First-principles data

When FeCo3Ni3B3 (P63mc) is calculated with DFT-PBEsol, the formation energy is -0.27 eV per atom.

Experiment gives CsI (B2, Pm-3m) a formation enthalpy of -336.7 kJ/mol (298 K). We ran r2SCAN+rVV10 on NaCl-type cesium iodide and found that its formation energy is -1.76 eV per atom.

When orthorhombic Re2Tc5Os2Ge (#38) is calculated with DFT-r2SCAN, the formation energy is -0.04 eV per atom.

When monoclinic CoSbO4 (#14) is calculated with r2SCAN+U, the volume is 10.8 Å³ per atom.